crystal, case, theory, remark, energy relative to the polar Pca21 phase [meV per formula unit]
"tetragonal (P42/nmc) HfO₂ co-doped with Gd on 12.5% and Si on 6.25% of the cation sites, with compensating vacancies on 3.12% of the O sites", "stress-free, one quasi-random Hf26Gd4Si2O62 cell", HSE06 on r2SCAN+rVV10 geometries, "the same calculation in r2SCAN+rVV10 missed its lab check; the polar phase is strongly distorted; the tetragonal cell is distorted, and is tetragonal only on average", -58.3
antipolar orthorhombic (Pbca) HfO2 with Tm on 12.5% of the cation sites and compensating vacancies on 3.12% of the O sites, "stress-free, one quasi-random Hf28Tm4O62 cell", LDA, not checked against measurements, -3.2
Mg/W co-doped orthorhombic Pbcn HfO₂ with 6.25% Mg and 6.25% W on the cation sites, "stress-free, one quasi-random Hf28Mg2W2O64 cell", LDA, not checked against measurements, 94.2
antipolar orthorhombic (Pbca) HfO₂ co-doped with 6.25 cat.% Ca and 12.5 cat.% Nb, "stress-free, one quasi-random Hf26Nb4Ca2O64 cell", r2SCAN+rVV10, not checked against measurements, -17.2